Simulation summary

formula; space group; case; method; remark; result
monoclinic arsenic triselenide; P21/c; +1.5% biaxial strain in the (010) plane; rVV10; without LO-TO splitting; ω_max(Γ) 255 cm⁻¹
Ta4SnC2P; P-6m2; -; r2SCAN; -; electron-phonon resistivity at 300 K 25.4 μΩ cm
rhombohedral LaHCl2; R3m; -; LDA; -; computed band gap 3.95 eV
tetragonal ordered Mg0.5Zn0.5BeSe2; P-42m; -; HSE06; -; computed band gap 3.50 eV
SrRh4P3; P4/mmm; -; r2SCAN; -; computed band gap 0.00 eV
orthorhombic ordered Ga0.75Al0.25P0.5As0.5; Pmm2; at 0.5 GPa; HSE06; -; atomic volume 21.5 Å3/atom
tetragonal Sc2RuZn2; I4/mmm; -; PBEsol; doubtful; density of states N(E) averaged over approximately E_F ± 0.2 eV 0.315 states/eV per atom
Ga3Al3N4As2; P3m1; -; r2SCAN; -; atomic volume 14.4 Å3/atom
monoclinic Co2NiSi3P6; C2; at 4 GPa; PBEsol; -; atomic volume 15.7 Å3/atom
rhombohedral Sn2Zn3O5; R3m; -; r2SCAN; -; lowest optical phonon frequency at Γ (imaginary shown as negative) -33.35 cm⁻¹
cubic BaRaCaSeO6; F-43m; -; PBEsol+D3(BJ); -; atomic volume 13.6 Å3/atom
monoclinic ordered Rb0.5Li0.5O3; C2/m; -; r2SCAN; -; density of states N(E) averaged over approximately E_F ± 0.2 eV 1.397 states/eV per atom